* monoclinic Nb$_7$PaBa$_8$K$_8$S$_{32}$ in Pm, monoclinic: r2SCAN meta-GGA heat of formation -1.7 eV per atom
* Mg3W2O10 in C2/c: r2SCAN+U net magnetic moment μ 0.0 μB/atom